Crystal & Symmetry & Case & Method & Remark & Net spin on all the Cl atoms [electrons] & Net spin on all the H atoms [electrons] & Net spin on all the O atoms [electrons] & Net spin on all the Zr atoms [electrons] \\
\hline
monoclinic ZrO2 & P21/c & Cl on O's site next to interstitial H, charge +1, spin 1/2, on the O site with 3 Zr at a mean 2.09 Å, about C1 symmetry & DD-PBE0 on HSE06 geometries & this charge is never the stable one & 0.02 & 0.04 & 0.25 & 0.69 \\